According to DFT (r2SCAN), a (101)-oriented ScTi<sub>7</sub>O<sub>12</sub> surface [No. 29] has a surface energy of 1.16 J/m^2.